Calculated properties

| Compound | Space group | Theory | Result |
|---|---|---|---|
| rhombohedral Nb3Mo3SnSi | #146 | r2SCAN meta-GGA | imaginary part of the dielectric constant due to interband transitions at 3 eV 24; imaginary part of the dielectric constant due to interband transitions at 5 eV 11 |
| rhombohedral V2IrN | #166 | r2SCAN meta-GGA | imaginary part of the dielectric constant due to interband transitions at 3 eV 21; imaginary part of the dielectric constant due to interband transitions at 5 eV 8.4 |
| Ag4Se2F | Cmcm | r2SCAN meta-GGA | imaginary part of the dielectric constant due to interband transitions at 3 eV 6.2; imaginary part of the dielectric constant due to interband transitions at 5 eV 6.0 |
| Ru2Rh | C2/m | r2SCAN meta-GGA | imaginary part of the dielectric constant due to interband transitions at 3 eV 32; imaginary part of the dielectric constant due to interband transitions at 5 eV 7.1 |
| rhombohedral Ba2NiCuIn6 | #166 | r2SCAN meta-GGA | imaginary part of the dielectric constant due to interband transitions at 0.5 eV 58; imaginary part of the dielectric constant due to interband transitions at 0.75 eV 46; imaginary part of the dielectric constant due to interband transitions at 1 eV 42; imaginary part of the dielectric constant due to interband transitions at 1.25 eV 46; imaginary part of the dielectric constant due to interband transitions at 1.5 eV 47; imaginary part of the dielectric constant due to interband transitions at 2 eV 22 |
| orthorhombic La2Ni2Si | #71 | r2SCAN meta-GGA | imaginary part of the dielectric constant due to interband transitions at 3 eV 14; imaginary part of the dielectric constant due to interband transitions at 5 eV 7.4 |
| orthorhombic HfTi2S | #63 | r2SCAN meta-GGA | imaginary part of the dielectric constant due to interband transitions at 3 eV 16; imaginary part of the dielectric constant due to interband transitions at 5 eV 8.9 |
| orthorhombic NbRuSi | #46 | r2SCAN meta-GGA | imaginary part of the dielectric constant due to interband transitions at 0.5 eV 71; imaginary part of the dielectric constant due to interband transitions at 0.75 eV 40; imaginary part of the dielectric constant due to interband transitions at 1 eV 34; imaginary part of the dielectric constant due to interband transitions at 1.25 eV 29; imaginary part of the dielectric constant due to interband transitions at 1.5 eV 28; imaginary part of the dielectric constant due to interband transitions at 2 eV 31 |
| tetragonal Cu2Ag | #139 | r2SCAN meta-GGA | imaginary part of the dielectric constant due to interband transitions at 0.5 eV 20; imaginary part of the dielectric constant due to interband transitions at 0.75 eV 9.3; imaginary part of the dielectric constant due to interband transitions at 1 eV 7.5; imaginary part of the dielectric constant due to interband transitions at 1.25 eV 3.5; imaginary part of the dielectric constant due to interband transitions at 1.5 eV 2.4; imaginary part of the dielectric constant due to interband transitions at 2 eV 5.4 |
| monoclinic Sc2NiGe3 | #8 | r2SCAN meta-GGA | imaginary part of the dielectric constant due to interband transitions at 3 eV 16; imaginary part of the dielectric constant due to interband transitions at 5 eV 11 |
| orthorhombic Y5HfIr6 | #65 | r2SCAN meta-GGA | imaginary part of the dielectric constant due to interband transitions at 0.5 eV 75; imaginary part of the dielectric constant due to interband transitions at 0.75 eV 62; imaginary part of the dielectric constant due to interband transitions at 1 eV 42; imaginary part of the dielectric constant due to interband transitions at 1.25 eV 27; imaginary part of the dielectric constant due to interband transitions at 1.5 eV 18; imaginary part of the dielectric constant due to interband transitions at 2 eV 10 |
| orthorhombic Ba3Zn9In2 | #71 | r2SCAN meta-GGA | imaginary part of the dielectric constant due to interband transitions at 0.5 eV 100; imaginary part of the dielectric constant due to interband transitions at 0.75 eV 67; imaginary part of the dielectric constant due to interband transitions at 1 eV 40; imaginary part of the dielectric constant due to interband transitions at 1.25 eV 34; imaginary part of the dielectric constant due to interband transitions at 1.5 eV 24; imaginary part of the dielectric constant due to interband transitions at 2 eV 23 |
| Ba2Au6InSi | R-3m | r2SCAN meta-GGA | imaginary part of the dielectric constant due to interband transitions at 0.5 eV 83; imaginary part of the dielectric constant due to interband transitions at 0.75 eV 49; imaginary part of the dielectric constant due to interband transitions at 1 eV 32; imaginary part of the dielectric constant due to interband transitions at 1.25 eV 21; imaginary part of the dielectric constant due to interband transitions at 1.5 eV 22; imaginary part of the dielectric constant due to interband transitions at 2 eV 13 |
| hexagonal YCrC2 | #194 | r2SCAN meta-GGA | imaginary part of the dielectric constant due to interband transitions at 0.5 eV 30; imaginary part of the dielectric constant due to interband transitions at 0.75 eV 24; imaginary part of the dielectric constant due to interband transitions at 1 eV 21; imaginary part of the dielectric constant due to interband transitions at 1.25 eV 19; imaginary part of the dielectric constant due to interband transitions at 1.5 eV 14; imaginary part of the dielectric constant due to interband transitions at 2 eV 14 |
| Heusler DyPd2Sn | - | r2SCAN meta-GGA | imaginary part of the dielectric constant due to interband transitions at 3 eV 7.7; imaginary part of the dielectric constant due to interband transitions at 5 eV 11 |
| orthorhombic YbPtAl | #62 | r2SCAN meta-GGA | imaginary part of the dielectric constant due to interband transitions at 0.5 eV 77; imaginary part of the dielectric constant due to interband transitions at 0.75 eV 71; imaginary part of the dielectric constant due to interband transitions at 1 eV 44; imaginary part of the dielectric constant due to interband transitions at 1.25 eV 29; imaginary part of the dielectric constant due to interband transitions at 1.5 eV 23; imaginary part of the dielectric constant due to interband transitions at 2 eV 14 |